Simulation summary

A neutral Mg interstitial in Mg4Au2In in R-3m (28-atom cell, from the pure elements) was studied in LDA (remark: doubtful: it includes the strain energy of another functional's geometry), where its defect formation energy equals -0.28 eV.

Within v2-sregTM, Cu7Ni in No. 10 is found to have a density of states within about 0.4 eV of the Fermi level of 0.438 states/eV per atom.